Task: estimate the DFT (PBEsol) result for rhombohedral NiPt [R-3m, no. 166].
Answer: min. optical phonon freq. at Γ (imag. as negative) 134.8 cm⁻¹

Task: estimate the DFT-LDA result for cubic GaPtV₆ [Pm-3, no. 200].
Answer: volume 13.0 A^3/atom

Q: What does HSE06 hybrid DFT give for tetragonal AuNb₄ [I4/m, no. 87] (remark: without LO-TO splitting)?
A: The highest optical phonon frequency at Γ is 235 cm⁻¹.

Task: estimate the OFR2 result for Pd4CuAuSn4 [C2/m] (remark: doubtful: it includes the strain energy of another functional's geometry).
Answer: ΔE_f -0.35 eV/atom